Task: estimate the DFT-HSE06 result for Pb3Al4O9 (space group Cmm2, #35).
Answer: heat of formation -2.29 eV/atom

Task: estimate the DFT-r2SCAN result for Zr2Be2Sb (space group R-3m).
Answer: average volume per atom 17.9 Å^3/atom

Task: estimate the DFT-r2SCAN result for HfGe2O6 (space group P42/mnm, #136).
Answer: net magnetic moment μ 0.00 Bohr magnetons per atom

Task: estimate the r2SCAN+rVV10 result for Gd3NbO7 (space group Cmcm, #63).
Answer: effective mass of electrons 1.70 mₑ

Q: What does r2SCAN+rVV10 give for AgAlP2S6 (space group P-31c, #163)?
A: The bulk modulus B_0 is 35 GPa.

Q: What does band alignment in G0W0 (on r2SCAN's bands) give for the Cs3K3Ba4Ta2O12(001) surface (space group C2/m, #12)?
A: The ionisation energy of the most stable surface (G₀W₀) is 2.93 eV and the electron affinity χ at the G_0W_0 level is -1.67 eV.

Q: What does DFT-r2SCAN give for Sc3VO (space group P4/mmm, #123)?
A: The volumetric mass density is 3.81 g cm⁻³, the E_hull (compound itself excluded from the hull) is 66 meV per atom, the crystal binding energy relative to isolated atoms is 5.14 eV/atom and the N(E_F) is 0.50 per eV per atom.

Q: What does r2SCAN+rVV10 give for the NaY2Rh2O7(111) surface (space group Cmc21, #36) (remark: may be polar)?
A: The γ_surf is 1.57 J/m2.

Task: estimate the HSE06+D3 result for TiIBr (space group R3m, #160) (remark: the magnetic order is undecided).
Answer: net magnetic moment μ 0.00 Bohr magnetons per atom

Q: What does DFT-PBEsol give for the MoBe2(100) surface (space group Fd-3m, #227)?
A: The γ_surf is 3.54 J/m2.

Q: What does DFT-r2SCAN give for OsAs2Se (space group Pnnm)?
A: The shear modulus μ is 90 GPa and the Young's modulus is 216 GPa.

Task: estimate the DFT-r2SCAN result for BaCaTh10P12 (space group P63/mmc, #194).
Answer: γ (most stable face and termination) 0.90 J/m2 and Φ (lowest-energy face, lowest-energy termination) 2.99 eV

Q: What does DFT-r2SCAN give for Sr3GdSn12O15N (space group P3, #143)?
A: The volumetric mass density is 5.86 g cm⁻³, the E_hull (compound itself excluded from the hull) is 125 meV per atom and the crystal binding energy relative to isolated atoms is 4.74 eV/atom.

Task: estimate the r2SCAN+U+rVV10 result for Co4(H2PO3)(H3PO2)(H2PO2)2Cl5·3H2O (space group P1, #1).
Answer: net magnetic moment μ 0.00 Bohr magnetons per atom

Task: estimate the DFT-r2SCAN result for Sc2ZrTl2B4 (space group P-3m1, #164).
Answer: heat of formation -0.66 eV/atom

Task: estimate the DFT-r2SCAN result for CuMn2O4 (space group I41/amd, #141).
Answer: net magnetic moment μ 0.00 Bohr magnetons per atom